* the aqueous cleavage of the Si-O bond of Si(OH)3-OZr(OH)3 (a cluster model of a silicate of Zr) by acid hydrolysis with H3O⁺, 3 further explicit waters, etchant at 1 mol/L, associative path: ωB97M-V/SMD//B3LYP-D4 (remark: this method missed its lab check; the metal has fewer neighbors than in many solids, so may react far more easily than its film; the metal may hold too few waters; forms with a further bridge, which can be much lower, were left out) gas-phase electronic energy term in the Gibbs free energy barrier ΔG‡ at 25 °C 65.2 kJ mol⁻¹, solvation part of ΔG_act (continuum model, T = 25 °C) 1.2 kJ mol⁻¹, ZPE contribution to ΔG‡ at 25 °C 2.8 kJ mol⁻¹, thermal enthalpy term ΔH‡_therm of the Gibbs energy of activation at 25 °C -5.2 kJ mol⁻¹, entropic barrier −TΔS‡ at 25 °C 11.4 kJ mol⁻¹
* ZrO2:(Ga,F) in the polar Pca2₁ phase, 6.25% cation-site Ga and 3.12% anion-site F, zero external stress, random alloy modelled by one Zr30Ga2O62F2 SQS: GGA-PBEsol mean static dielectric constant at fixed strain 26.4, ε_a at fixed strain (static, long axis) 22.5, static dielectric constant along b at fixed strain 28.1, polar-axis (c) static dielectric constant, strain-clamped 28.6
* SiHF on the Si/Ti-terminated C54 TiSi2(131) surface (a < b < c setting): rev-vdW-DF2 (remark: this method missed its lab check; some starts fell apart, so it may be short-lived) ΔE_f (vs. HF(g), SiH4(g), H2(g)) -2.34 eV
* decomposition of surface-bound H2O2 to 2 surface-bound OH fragments on the Mo(110) facet: harmonic transition-state theory on rev-vdW-DF2 (remark: this method missed its lab check on barriers; no saddle, as the path falls straight to the products; a reactant or product has no intact minimum) log10 of the reverse reaction rate per site in s⁻¹ at unit coverages and 300 °C -23.9
* gas-phase reaction Sn(dmap)2 → Sn(dmap) + dmap, dmap: 1-dimethylamino-2-propoxo: r2SCAN-D4//PBE0-D3(BJ) (remark: not checked against measurements) bond strength as the dissociation enthalpy at T = 298 K 356.8 kJ mol⁻¹
* RuSi (space group Pm-3m, #221), suspended 0.78 nm diameter [110]-oriented nanowire, modeled as a periodic Ru8Si8 cell of 16 atoms: PBEsol on rescaled r2SCAN geometries DOS at E_F 0.943 states/(eV atom)
* atomic H adsorbed on Co/Si-terminated CoSi(100) precovered with 16.2 Si per nm², 1.17 nm² cell: optB88-vdW//rev-vdW-DF2 (remark: the same calculation in rev-vdW-DF2 missed its lab check on clean surfaces; the surface itself rearranges; the layer rearranges into a lower form than its reference; the layer is metastable) formation energy E_f with respect to gaseous H2 -1.05 eV, coverage-induced change in adsorption energy from the clean surface (positive if weaker) -0.86 eV
* zinc-blende Si0.5Ge0.5, O_i–F_i, an ordered alloy, charge -1, Cs symmetry, local vibrational mode: the highest of 7 found about its light atoms, mainly a stretch of Si-O: RPBE at r2SCAN's lattice (remark: the defect has a further local mode, which wasn't calculated) harmonic wavenumber for a supercell of 64 lattice sites with single-k-point sampling 901 cm⁻¹
* AlN(0001) with three NH2 and one NH3 per four surface Al atoms, reaction N-H* + HfCp(OMe)3 → N-Hf(C5H5)(OMe)2* + MeOH (HfCp(OMe)3 = (cyclopentadienyl)trimethoxohafnium), in-plane cell area 1.00 nm², pressure of the gas 10 Pa: transition-state theory on ωB97M-V//r2SCAN+rVV10 (remark: r2SCAN+rVV10 missed its lab check on sticking probabilities; a lower path may exist; the polar slab has an unscreened field) Arrhenius E_a of the reaction from the adsorbed state at 250 °C 1.22 eV, log10 k_fwd (k_fwd in s⁻¹, adsorbed reactant) at 250 °C -0.6, decadic logarithm of the reverse reaction rate constant, k in s⁻¹, at 250 °C 5.4, log10 of the reactive sticking coefficient at 250 °C -13.7
* gaseous SnCl4(PH3), name: tetrachloro(phosphine)tin: r2SCAN-D4//ωB97X-D3(BJ) (remark: not checked against measurements; DFT may falsely share the charge between the ion's pieces) adiabatic ionization energy (AIE) with the cation as a loose complex of fragments 9.04 eV
* α-cristobalite SiO2(101) surface with 4.9 single silanols/nm², etch step (*O)2SiF2 + MeOH(g) → (*O)SiF2(OCH3) + *OH (MeOH breaking the Si-O back bond; once the site has reacted with 1 HF), simulation box with 1.63 nm² in-plane area: RPBE//r2SCAN+rVV10 (remark: r2SCAN+rVV10 missed its lab check on barriers; a higher saddle may lie on the way) activation energy E_a with respect to the adsorbed reactant state 1.61 eV, E(TS) − E(separated reactants) 1.22 eV, back-reaction barrier 0.63 eV
* clean Si(100)-p(2×2) with buckled dimers, surface Si atom (bonded to H and 3 Si; 0.2 Å below the adsorbate-free surface's top heavy atom) beside reacted SiH4 (split into SiH3 (on Si) and H (on Si)), surface coverage 0.85 nm⁻²: HSE06 ΔSCF on r2SCAN+rVV10 geometries (remark: its lab check passed, but had no case like this; other products may be lower) E_B(Si 2p3/2) (adsorbate-free surface E_vac = 0, calibrated to one experimental line) 104.19 eV, silicon 2p3/2 core-electron binding energy shift (ΔCEBE) from the same level in the substrate -0.10 eV